Simulation summary

* amorphous SiO2 with 4.1 OH/nm², band of the bend of OH bonded to Si (mixed with the Si-O stretch of OH bonded to Si; motion of the slab's own bonds; the lower in wavenumber of 2 such; one mode per cell) at the reacting site before the step O-H* + SiHCl3 → O-SiHCl2* + HCl, cell area 1.5 nm²: DFT (PBEsol) (remark: not checked against measurements; one small patch, and a learned potential made the glass; less sure, as it couples to atoms that were held; rough, from few k-points) integrated IR absorption intensity per cell, summed over both in-plane polarisations 380 km/mol
* hydrogen-terminated silicon (100)-(2×1) with one hydrogen atom at each end of every dimer, band of the bend of SiH bonded to three Si (6 modes per cell) at the reacting site after the step Si-H* + SiCl4 → Si-SiCl3* + HCl, cell area 1.2 nm²: r2SCAN+rVV10 (remark: not checked against measurements; this method's intensities are noisy on Si and Ge, and weak ones by twofold or more; the product may have lower forms) infrared intensity per cell for polarization perpendicular to the surface 0.6 km/mol
* β-Si3N4(0001) with surface densities of 6.0 nm⁻² for NH2 and 6.0 nm⁻² for NH, band of the rock of NH2 bonded to Si (mixed with the bend of NH bonded to two Si; 7 modes per cell) at the reacting site before the step N-MoF5* + N2H4 → N-MoF4(NHNH2)* + HF (earlier: MoF6 binds at N-H and loses F as HF; one surface proton had also moved), cell area 1.5 nm²: DFT (PBEsol) (remark: not checked against measurements; less sure, as it couples to atoms that were held) infrared intensity per cell for polarization perpendicular to the surface 6.3 km/mol
* bare Ru(0001) surface, band of the Mo-Cl stretch of Cl bonded to Mo and Ru (one mode per cell) at the reacting site after the step MoOCl4 → MoOCl3* + Cl*, cell area 1.0 nm²: DFT (PBEsol) (remark: not checked against measurements; the product may have lower forms) infrared intensity per cell for polarization perpendicular to the surface 1.5 km/mol